We ran DFT-HSE06 on tetragonal Cr2CuMgPt8 [No. 123] and found that its calculated band gap is 0.00 eV.
When rhombohedral BInS3 [No. 167] is calculated with DFT-HSE06, the calculated least direct gap is 1.61 eV.
When tetragonal As8O35SrV11 [No. 75] is calculated with r²SCAN+U, the bulk modulus is 35 GPa.
We ran DFT-r2SCAN on cubic Rh2WZn [No. 225] and found that its density is 13.23 g/cm³, its energy above competing phases is 242 meV/atom, its cohesive energy is 5.19 eV/atom and its states at Fermi level is 1.09 per eV per atom.